Simulation summary

Sr2MgZr3O9 (space group P4/mmm), start: r²SCAN | GW (G₀W₀@r2SCAN) | calculated electronic band gap 4.1 eV
Cu2MgSiSeS3 (space group Cm) | DFT (r2SCAN) | Eb (hydrogenic donor) 51.7 meV | orbit radius of a donor electron in the hydrogenic model 16.4 Å | static dielectric constant for point-charge screening 8.5
RbBaAg2Te4 (space group I4mm), (112) surface plane | DFT (r2SCAN) | surface energy 0.3 J/m²
BaAg2PbS3 (space group P21/c) | G0W0 with spin-orbit coupling | calculated electronic band gap 2.2 eV